Calculated properties

1. Mg5Ni3O8 (R-3m), neutral O vacancy (next to 4 Mg and 2 Ni), 32-atom cell: BEEF-vdW (remark: doubtful: the moment doesn't fit the electron count, so bands are partly filled on this k-mesh) net μ_spin per cell 10.12 Bohr magnetons, largest local spin magnetic moment μ_spin 1.549 Bohr magnetons
2. Y5InAl2 (Fmmm), neutral antisite indium on the aluminum sublattice, calculated in a cell of 32 atoms: r²SCAN average nearest-neighbor outward relaxation at the defect site 0.051 Å, maximum host-atom displacement Δr_max 0.072 Å
3. WMo7 (R-3m), neutral missing molybdenum atom (site 2 of 3), calculated in a cell of 32 atoms: GGA-PBEsol (remark: doubtful) N(E) within ~0.4 eV of EF 0.602 states/eV per atom
4. Pd4Pt4Zn3 (Cm): GGA-PBEsol formation energy per atom -0.3 eV per atom
5. In5AlAs2Sb4 (Pm), neutral antisite indium on the antimony sublattice (site 1 of 4), 24-atom supercell, referenced to the pure elements: r2SCAN+D3(BJ)-ATM (remark: doubtful) defect formation energy 1.6 eV
6. ZrTa2WC4(100) surface (I-4m2), 8.9 Å thick layer: GGA-PBEsol work function φ 3.6 eV
7. Hf6Sn2Ge, (10-10) film, about 13 Å thick (on the ordered crystal's own axes), with Pb for the outermost Sn: SCAN+rVV10 N(E) within ~0.2 eV of EF 0.791 states/eV per atom
8. HfPtSi (Pnma), zirconium incorporated on the hafnium sublattice, 1 in every 8 substituted: r²SCAN substitutional energy -0.2 eV